| Formula | Symmetry | Case | Functional | Remark | Result |
|---|---|---|---|---|---|
| In2GaPSb2 | I-4m2 | -1% uniaxial strain along [001] | r2SCAN | - | strain energy per atom 0.489 meV/atom; σ<sub>uniaxial</sub> (tensile > 0) -0.530 GPa |
| SnTiBa<sub>2</sub>O<sub>6</sub> | Amm2 | uniaxial strain ε = -2% along [001] | SevenNet-l3i5+D3(BJ) (machine-learned potential) | - | strain energy per atom 3.452 meV/atom; σ<sub>uniaxial</sub> (tensile > 0) -4.087 GPa |
| wurtzite BP | P6<sub>3</sub>mc | uniaxial ε_[11-20] = +3%, ε<sub>⊥</sub> = 0 | GFN1-xTB (tight binding) | - | strain energy per atom 11.43 meV/atom; σ<sub>uniaxial</sub> (tensile > 0) 9.895 GPa |
| Zn<sub>4</sub>CdS<sub>4</sub>Te | R3m | under biaxial strain of +2% in the (0001) plane, other dimensions fixed | PBE | - | strain energy per atom 6.687 meV/atom; average in-plane stress (σ<sub>xx</sub> + σ<sub>yy</sub>)/2 (tensile > 0) 2.449 GPa |
| SnCSi<sub>2</sub>O<sub>8</sub> | C2 | -2.25% biaxial strain parallel to (001) | PBEsol | doubtful: it includes the strain energy of another functional's geometry | strain energy per atom -8.874 meV/atom |
| SnHfO<sub>4</sub> | P2<sub>1</sub>/c | uniaxial strain ε = +2% along [001] | SevenNet-l3i5 (machine-learned potential) | - | strain energy per atom 2.514 meV/atom; σ<sub>uniaxial</sub> (tensile > 0) 3.207 GPa |
| PdCo<sub>3</sub> | P-3m1 | uniaxial strain ε = +3% along [0001] | MEAM (force field) | - | strain energy per atom 9.167 meV/atom; σ<sub>uniaxial</sub> (tensile > 0) 7.982 GPa |
| cubic TiSrO<sub>3</sub> | Pm-3m | +1.5% biaxial strain parallel to (001) | PBEsol | - | strain energy per atom 5.856 meV/atom; average in-plane stress (σ<sub>xx</sub> + σ<sub>yy</sub>)/2 (tensile > 0) 5.418 GPa |
| Se | P3121 | -1.2% biaxial strain in the (0001) plane | PBE+D3(BJ) | - | strain energy per atom 1.224 meV/atom; average in-plane stress (σ<sub>xx</sub> + σ<sub>yy</sub>)/2 (tensile > 0) -0.394 GPa |
| Ag<sub>3</sub>Sb | Pmm2 | +0.5% biaxial strain parallel to (001) | PET-OMAD-S (machine-learned potential) | - | strain energy per atom 0.226 meV/atom; average in-plane stress (σ<sub>xx</sub> + σ<sub>yy</sub>)/2 (tensile > 0) 0.382 GPa |
| Zr2Mo2InTe8 | Imm2 | +1% biaxial strain in the (001) plane | MACE-MPA-0 (machine-learned potential) | - | strain energy per atom 1.223 meV/atom; average in-plane stress (σ<sub>xx</sub> + σ<sub>yy</sub>)/2 (tensile > 0) 0.663 GPa |
| SnZn<sub>4</sub>SiO<sub>8</sub> | F-43m | sheared by +1.2% between the [110] and [001] axes | PET-OMat-S (machine-learned potential) | - | strain energy per atom 0.326 meV/atom; stress in shear 0.781 GPa |